A two-dimensional (2D) nanosheet of WSSe (two layers, turned 180°, Se over a hollow) was studied in DFT-PBE, where its calculated band-gap energy equals 1.1 eV.

A sheet of InGaSeTe was studied in MACE-MPA-0+D3(BJ) (machine-learned potential), where its enthalpy of formation equals -0.4 eV atom⁻¹.

Within PET-MAD-S 1.6 (machine-learned potential), InAgAu2 (space group Pmm2) is found to have a Hill-averaged shear modulus GH of 15.20 GPa and an aggregate Young's modulus Y (VRH) of 42.97 GPa.

Sn2CuAu3Sb2 (space group P2) (2 + 2 superlattice) was studied in DFT-r2SCAN, where its avg. distance from Sn to its 6 NNs equals 2.854 Å and its avg. distance from Sb to its 6 NNs equals 2.867 Å.

Within DFT-r2SCAN, rock-salt ZrN (space group Fm-3m) is found to have a density of states N(E) averaged over approximately EF ± 0.4 eV of 0.325 states/eV per atom.

Within vdW-DF-cx, a two-dimensional (2D) nanosheet of titanium disulphide (TiS2) is found to have a calculated band-gap energy of 0.0 eV.

Within DFT-PBE, SnBiPtPd (space group P3m1) (1 + 1 superlattice) is found to have a ρ_calc of 11.80 g/cm³, an average nearest-neighbor distance of 2.788 Å, a lattice parameter along the a axis of 4.258 Å, a c-axis lattice parameter of 5.640 Å, an avg. distance from Pd to its 8 NNs of 2.839 Å and an avg. distance from Pt to its 8 NNs of 2.823 Å.

Ga3Al3As2Sb4 (space group Pm) (1 + 1 superlattice) was studied in revPBE+D3(BJ), where its calculated band-gap energy equals 0.0 eV.

NbTaSi4 (space group F222) was studied in WC (remark: doubtful: it includes the strain energy of another functional's geometry), where its enthalpy of formation equals -0.5 eV atom⁻¹.

Ni2PdCoGe2Si2 (space group Pm) (1 + 1 superlattice) was studied in PET-OMat-S (machine-learned potential), where its enthalpy of formation equals -0.4 eV atom⁻¹.

TiNbN2 (space group P-3m1) was studied in PW91, where its volume per atom equals 10 Å^3/atom.

CrTiN2 (space group P4/mmm) (3 + 3 superlattice) was studied in DFT-PBEsol (remark: not the ground state), where its ρ_calc equals 5.968 g/cm³, its average nearest-neighbor distance equals 2.029 Å, its lattice parameter along the a axis equals 2.936 Å, its c-axis lattice parameter equals 12.38 Å, its avg. distance from Ti to its 6 NNs equals 2.085 Å and its avg. distance from Cr to its 6 NNs equals 2.061 Å.

Within PBE+D3(BJ), a two-dimensional (2D) nanosheet of indium(II) telluride (InTe) (two layers, parallel, Te over In) is found to have a calculated minimum direct band gap of 1.087 eV.

Sn4Cu2AuPd (space group P2/m) (1 + 1 superlattice) was studied in PET-MAD-S 1.6 (machine-learned potential), where its volume per atom equals 20 Å^3/atom.

A two-dimensional (2D) nanosheet of platinum disulphide (PtS2) (two layers, turned 180°, S over S) was studied in PET-MAD-S 1.6+D3(BJ) (machine-learned potential), where its interlayer binding energy of the bilayer equals 0.224 J/m².

Within DFT-PBEsol, RhCo (space group P4/mmm) (1 + 1 superlattice) is found to have a calculated band-gap energy of 0.0 eV.